Computed values

[DFT-r2SCAN] amorphous In-Ga oxide (In:Ga = 2:1), O atom (bonded to 3 Ga; 2.92 Å from the defect) at an O vacancy holding one H (charge -1; as H on metal; the missing O was bonded to 2 In and 2 Ga; nearest metals In at 1.9 Å, Ga at 1.9 Å, Ga at 2.1 Å, In at 2.6 Å and Ga at 3.5 Å) (remark: such values missed their lab check; a learned potential made the glass; metals trap two of the electrons, and in HSE06 such forms are almost never as stable as charge +1): C_Q(¹⁷O) = 7.04 MHz, electric-field-gradient (EFG) asymmetry η = 0.38
[rev-vdW-DF2] CH₃ on the Al-terminated (110) surface of Al₃Ti precovered with 12.1 C/nm², A = 1.4 nm² (remark: the surface itself rearranges; the layer rearranges into a lower form than its reference; the search may have missed a lower arrangement of the layer; may include a further rebuilding of the surface): adsorption-induced work function change = -0.29 eV, highest unscaled harmonic adsorbate frequency ω_max = 3009 cm-1